First-principles data

the reaction SiClF2* → SiClF* + F* on Si-terminated PtSi(011) (axes b < a < c) | harmonic transition-state theory on rev-vdW-DF2 (remark: this method missed its lab check on barriers) | log10 of the forward rate constant in s⁻¹ (200 °C) 6.1 | log10 of the forward rate constant in s⁻¹ (300 °C) 7.3 | log10 of the forward rate constant in s⁻¹ (400 °C) 8.0 | log10 of the backward rate constant in s⁻¹ (300 °C, per site at unit coverages) 5.5
amorphous Ga-Zn-O with Ga:Zn = 1:5, Zn atom (bonded to 4 O; 3.24 Å from the defect) at interstitial H (charge -1; as H on metal; nearest metals Zn at 1.6 Å, Zn at 1.7 Å, Zn at 2.2 Å, Zn at 2.8 Å and Zn at 3.2 Å) | r2SCAN meta-GGA (remark: such values missed their lab check; a learned potential made the glass; usually not the lowest form at this charge; includes a lasting rearrangement of the glass) | quadrupole coupling C_Q of ⁶⁷Zn -10.2 MHz | field-gradient asymmetry η 0.67
Si, rhenium interstitial, charge 0, spin 1/2, about D2 symmetry, nucleus: Re with 10 Si at 2.45 to 2.73 Å, part of the defect and with the most spin | PBEsol on HSE06 geometries (remark: transition-metal guests' couplings missed their lab check; not a gapped ground state in this method; sensitive to the k-mesh; the orbital term is left out, and may be large) | isotropic ¹⁸⁷Re hyperfine coupling a -71.1 MHz | axial ¹⁸⁷Re hyperfine coupling b (A∥ = a + 2b) -21.6 MHz
reaction Ni(tmeda)* → Ni(CH3N(CH3)CH2CHN(CH3)CH3)* + H* on Al/Ni-terminated NiAl(110), tmeda: tetramethylethylenediamine | harmonic transition-state theory on optB88-vdW//rev-vdW-DF2 (remark: the same calculation in rev-vdW-DF2 missed its lab check on barriers; the barrier may be too low, as DFT didn't follow the whole path) | log10 of the forward rate constant in s⁻¹ (200 °C) 2.2 | log10 of the forward rate constant in s⁻¹ (300 °C) 4.2 | log10 of the forward rate constant in s⁻¹ (400 °C) 5.7 | log10 of the backward rate constant in s⁻¹ (300 °C, per site at unit coverages) 6.7
bare C54-TiSi2(001), reaction HfCp2Cl2 → Hf(C5H5)Cl2* + C5H5* (with further changes of bonds; HfCp2Cl2 = dichlorobis(cyclopentadienyl)hafnium), 1.57 nm² cell | rev-vdW-DF2//r2SCAN+rVV10 (remark: not checked against measurements; other bonds change too; the slab has a lower form) | reaction energy (from the separated reactants to the adsorbed products) -3.00 eV
MoF6 on bare beta-Ga2O3(010), coverage 0.73 per nm², reacted: split into MoF4 (on Ga and O) and 2 × F (on Ga), 2 Mo-F bonds opened | rev-vdW-DF2//r2SCAN+rVV10 (remark: not checked against measurements; the surface is metastable, as it has a lower form; other products may be lower) | reactive adsorption energy from the gas (negative if exothermic) -4.20 eV
amorphous silicon nitride with 20 at.% incorporated H (SiN:H, simulated as Si44N62H26), reaction Si-H + H2 → Si-H + H2 of one molecule with one Si-H bond, one typical site, r(Si–H) = 1.45 Å, CN of attacked Si = 1 H + 3 N, CN of leaving H = 1 Si | r2SCAN+rVV10 (remark: this method missed its lab check on reaction energies; the glass is a bond-switching model; an exchange, so it measures only a rearrangement of the glass) | reaction energy (from the free gas and the empty glass, with the by-product removed to the gas, negative if favourable) 0.00 eV
Al-substituted polar orthorhombic Hf0.5Zr0.5O2 with Al on 6.25% of cation sites and 1.56% of the O sites vacant to compensate it, film orientation (001), biaxial strain 0%, one Hf15Zr15Al2O63 SQS, switching path: uniform, via tetragonal | r2SCAN+rVV10 (remark: the tetragonal structure is distorted) | mean travel of the anions relative to the cations 0.465 Å | effective charge of an anion over its travel -1.96 e
orthorhombic PdSi, (100) surface orientation, in-plane transport direction orthogonal to [010], no grain boundaries, purely diffuse surface scattering | r2SCAN + a Boltzmann size-effect model (remark: not checked against measurements; its bulk resistivity comes from a calculation that missed its lab check) | square-wire resistivity at 295 K (5 nm wide) 35.8 μΩ cm | square-wire resistivity at 295 K (10 nm wide) 26.9 μΩ cm | square-wire resistivity at 295 K (20 nm wide) 21.9 μΩ cm
H2SO4-aided aqueous reaction of water with the SiO2 model cluster Si(OH)3-OSiH3 that breaks the Si–O bond, 3 more waters included explicitly, 1 mol dm⁻³ etchant with its components already associated, proceeds associatively | B3LYP-D4/C-PCM (remark: this method missed its lab check) | Gibbs energy rise at 25 °C (between the two points that set ωB97M-V's barrier) 76.6 kJ/mol
B in place of one Mo atom 2.3 Å below the Mo/Si-terminated tetragonal MoSi2(110) surface, B relaxes off the site | RPBE on rescaled rev-vdW-DF2 geometries (remark: the same calculation in rev-vdW-DF2 missed its lab check on pure metals; metastable, as the impurity lies lower away from the site) | substitution energy (B taken from gaseous BH3 minus 3/2 H2, Mo returned to solid Mo) 3.51 eV
TiO2 in the rutile structure with Ti partially replaced by Y and W (2 and 1, respectively, in 8 formula units), lowest-energy config. found, zero-stress cell, s.g. Imm2, ideal-rutile axes a ≤ b, monodomain, const. strain, 0 K | DFT-LDA (remark: the same calculation in r2SCAN+rVV10 missed its lab check; the cell is polar, so this may be a frozen ferroelectric's response; undoped rutile TiO2 comes out much too soft) | mean static permittivity 45.2 | static permittivity along a 44.4 | static permittivity along b 44.4 | static permittivity along c 46.9